tetragonal Mn2B (No. 140), (100) surface, 10.0 Å thick film by optB86b-vdW (remark: doubtful: it includes the strain energy of another functional's geometry) => specific surface energy 4.0 J/m²
orthorhombic Ca2CdSbBi (No. 36), (100) surface, 4.7 Å thick film by DFT-PBEsol => specific surface energy 0.7 J/m²